With r²SCAN, we obtain for lead at the silver position (Pb_Ag) in delafossite AgLuO2 (substituted fraction x = 1/7) (remark: doubtful: it includes the strain energy of another functional's geometry) a substitution energy E_sub of 0.6 eV.
With PET-OMat-S (machine-learned potential), we obtain for CdLiPd5Pt (space group P4/mmm) an enthalpy of mixing ΔH_mix from the P4/mmm end members LiPt6Cd and LiPd6Cd of -16.73 meV per atom.
Calculations on FeS2Zr6 (space group P-62m) with MACE-MPA-0 (machine-learned potential) yield a compression modulus of 151 GPa.
Calculations on Si substituting for Sb (site 2 of 2) in In4NSb3 (space group Amm2) (16.7% Si) with LDA yield a lattice parameter along the a axis of 4.057 Å, a b of 8.549 Å, a lattice parameter c of 12.43 Å, an average distance from the dopant site to its 4 nearest neighbors of 2.560 Å and a change in average atomic volume of -3.691 %.
With GGA-PBEsol, we obtain for a neutral antimony monovacancy (V_Sb) (site 3 of 3) in AlAsGa3Sb3 (space group R3m) (32-atom supercell, -1.5% in-plane biaxial strain, (0001)-oriented in the ordered crystal's frame, pure-element reservoirs) (remark: doubtful) a formation energy of 2.4 eV.
Calculations on CoMoTa2 (space group Fm-3m) with GGA-PBE yield a compression modulus of 218 GPa.
When bulk Br2Cd (R-3m) is measured, the band gap is 4.5 eV. With HSE, we obtain for a 2D form of CdCl2-type Br2Cd (space group R-3m) (2-layer stack) a theoretical min. direct gap of 4.281 eV.
Calculations on BiSb3Se3Te3 (space group Cm) with PBE+D3(BJ) yield a mean interlayer d-spacing of 9.726 Å.
With PBE+D3(BJ), we obtain for a neutral sulfur-on-tungsten antisite (S_W) in MoSSe3W (space group P3m1) (simulation box of 24 atoms) (remark: doubtful: the moment doesn't fit the electron count, so bands are partly filled on this k-mesh) a total spin magnetic moment of the cell of 0.818 μB and a largest atomic spin magnetic moment of 0.092 μB.
With HSE, we obtain for O6SnTi2 (space group C222) a theoretical energy gap of 5.0 eV.
With MACE-MPA-0 (machine-learned potential), we obtain for PRu2 (space group Fm-3m) a formation energy per atom of -0.3 eV/atom.
Calculations on ilmenite MgO3Sn with PBE+D3(BJ) (remark: doubtful: it includes the strain energy of another functional's geometry) yield a formation energy per atom of -2.2 eV/atom.
Calculations on a (100)-oriented surface of LaPdRuSn2 (space group I-4m2) (8.9 Å thick layer) with GGA-PBE yield a N(E) within ~0.2 eV of EF of 0.702 states/eV per atom.
Calculations on MoTa2VO8 (space group Cm) with r²SCAN yield a total magnetic moment per atom of 0.3 μB/atom.
With GGA-PBE, we obtain for phosphorus at the oxygen position (P_O) (site 2 of 4) in HfNbO8Ti2 (space group Cmm2) (substituted fraction x = 1/16) a N(E) within ~0.4 eV of EF of 0.213 states/eV per atom, a spin polarization near EF of 23.89 %, a total spin magnetic moment of the cell of 0.648 μB and a largest atomic spin magnetic moment of 0.180 μB.
With PET-OMat-S (machine-learned potential), we obtain for the (010) surface of orthorhombic MgGeN2 (space group Pna21) (10.0 Å film) a surface energy per unit area of 1.6 J m⁻².
Calculations on a (110)-oriented surface of L21 Co2GeZn (8.0 Å thick layer) with LDA yield a surface energy per unit area of 1.7 J m⁻².
Calculations on a (11-20)-oriented surface of Al3AsP2 (space group P3m1) (7.8 Å thick layer) with GGA-PBE yield an IP of 5.6 eV.
Calculations on a slab model of the (010) surface of AlAsGa2Sb2 (~9 Å slab cut parallel to {100} of the tetragonal parent structure, with N occupying the outermost As sites) with TPSS yield an electron work function of 4.5 eV.
With r²SCAN, we obtain for CuGaSe4Zn2 (space group R3m) ((0001) biaxial strain ε∥ = +1%, ordered-cell indexing) a N(E) within ~0.4 eV of EF of 0.215 states/eV per atom.
With GGA-PBE, we obtain for gallium at the aluminum position (Ga_Al) (next to 6 Al and 6 Ta) in Al2C4Ta3Ti3 (space group P3m1) (substituted fraction x = 1/8) (remark: doubtful) a substitution energy E_sub of 0.1 eV.
With GGA-PBEsol, we obtain for the (010) surface of Ta2O5 (space group Cmmm) (13.0 Å film) a mean nearest-neighbor separation of 1.929 Å, a distance between the top and bottom atomic planes of the slab of 11.01 Å and a smallest interatomic separation of 1.881 Å.
Calculations on a (110)-oriented surface of C5W6 (space group C2/m) (8.7 Å thick layer) with GGA-PBEsol yield an electron work function of 4.4 eV.
Calculations on anti-CdCl2-type CY2 with LDA yield a N(E) within ~0.2 eV of EF of 0.946 states/eV per atom and a mean Fermi velocity ⟨vF⟩ of 2.180 10⁵ m/s.
Calculations on MnMo (space group Cmmm) with GGA-PBE (remark: doubtful: it includes the strain energy of another functional's geometry) yield a formation energy per atom of 0.1 eV/atom.
With WC, we obtain for Ge2SSe (space group P2_1/m) (remark: doubtful: it includes the strain energy of another functional's geometry) a formation energy per atom of -0.3 eV/atom.
Calculations on FeMoPSb (space group Pm) with MACE-MPA-0 (machine-learned potential) yield a VRH shear modulus G of 73.64 GPa and a Young's modulus E in the Hill approximation of 186.5 GPa.
With r²SCAN, we obtain for palladium at the nickel position (Pd_Ni) in LaMg2Ni (space group Cmcm) (doped with 16.7% palladium) a N(E) within ~0.4 eV of EF of 0.574 states/eV per atom.
With GGA-PBE, we obtain for a (100)-oriented surface of NiPd (space group C2/m) (13.0 Å thick layer) a N(E) within ~0.2 eV of EF of 1.652 states/eV per atom, a spin polarization near EF of -81.26 % and a largest atomic spin magnetic moment of 0.922 μB.
With rSCAN, we obtain for a sheet of SiS2 (space group P42/nmc) (1 layer) a theoretical min. direct gap of 2.614 eV.
Calculations on a (110)-oriented surface of rock-salt CdS (5.7 Å thick layer) with GGA-PBEsol yield a surface energy per unit area of 0.8 J m⁻².
With LDA, we obtain for carbon at the phosphorus position (C_P) in pyrite-type P2Si (space group Pa-3) (substituted fraction x = 1/16) a substitution energy E_sub of 2.0 eV.